Computed values

GGA-PBEsol run on Ti-Au-Ga compound TiAuGa [F-43m, no. 216] finished: heat of formation = -0.4 eV per atom